formula & symmetry & system & method & computed gap between filled and empty levels [eV] \\
\hline
ordered Sn$_{0.5}$Ge$_{0.5}$O$_{2}$ & #65 & V$_\text{O}^{×}$ defect (next to 1 Ge and 2 Sn), 24-atom cell & HSE06 & 2.418 \\